First-principles data

KNa2YCl6 [R3] was studied in PET-OMAD-S (machine-learned potential), where its volume equals 27.8 Å³ per atom.